Computed values

La5RhZn2 (#55) by r2SCAN => formation energy per atom -0.38 eV/atom
C20H31N8O11V3Zn2 (#1) by r²SCAN+rVV10 => formation energy per atom -0.57 eV/atom
body-centered cubic Ag by r2SCAN => formation energy per atom 0.03 eV/atom
NH4H2PO2 (#67) by r²SCAN+rVV10 => formation energy per atom -0.86 eV/atom; vs experiment: formation enthalpy -180 kcal/mol (298 K)
Zr6CoZn (#139) by r2SCAN => formation energy per atom -0.12 eV/atom
ZrTi3S6 (#163) by r2SCAN => formation energy per atom -1.66 eV/atom
La2SnSb4 (#115) by r²SCAN+rVV10 => formation energy per atom -0.83 eV/atom
CsTb(CO3)2 (C2/c) by r2SCAN => formation energy per atom -2.31 eV/atom
InSb2Se (#160) by r²SCAN+rVV10 => formation energy per atom -0.25 eV/atom
Sr2Rh2Sn (#43) by r2SCAN => formation energy per atom -0.54 eV/atom
NbFeCoGa (#216) by r2SCAN => formation energy per atom -0.23 eV/atom
Ti5VC3 (#65) by r2SCAN => formation energy per atom -0.70 eV/atom
Ba4PuO5 (#79) by r2SCAN => formation energy per atom -2.77 eV/atom
Gd3MnB7 (#63) by r2SCAN => formation energy per atom -0.56 eV/atom
BaPd3O4 (#223) by r2SCAN => formation energy per atom -1.16 eV/atom
RbGaGeS4 (#4) by r²SCAN+rVV10 => formation energy per atom -0.93 eV/atom
CsCrF6 (#166) by r²SCAN+U => formation energy per atom -2.63 eV/atom
Cu2NiS3 (#44) by r2SCAN => formation energy per atom -0.34 eV/atom
PuVO5 (#15) by r2SCAN => formation energy per atom -2.73 eV/atom
Li2NpBr6 (#162) by r²SCAN+rVV10 => formation energy per atom -1.67 eV/atom
CsOsF6 (R-3) by r2SCAN => formation energy per atom -2.43 eV/atom
Sr3MnN3 (#63) by r2SCAN => formation energy per atom -0.87 eV/atom
La6Ga2ON (Fm-3m) by r²SCAN+rVV10 => formation energy per atom -1.28 eV/atom
Ba3Pt2Sb3 (#63) by r²SCAN+rVV10 => formation energy per atom -1.05 eV/atom
Pd3VTe8 (#12) by r²SCAN+rVV10 => formation energy per atom -0.35 eV/atom
Ti2PdSn (#139) by r2SCAN => formation energy per atom -0.52 eV/atom
Ca3Mg4In4 (#71) by r2SCAN => formation energy per atom -0.37 eV/atom
Y4GeAs3 (Pm-3m) by r2SCAN => formation energy per atom -1.55 eV/atom
Nb2PtS5 (#12) by r2SCAN => formation energy per atom -1.03 eV/atom
Na4Ge2Se5 (#2) by r²SCAN+rVV10 => formation energy per atom -0.95 eV/atom
KTaTeO6 (P-31c) by r2SCAN => formation energy per atom -2.06 eV/atom
InTiSe2 (#160) by r2SCAN => formation energy per atom -0.96 eV/atom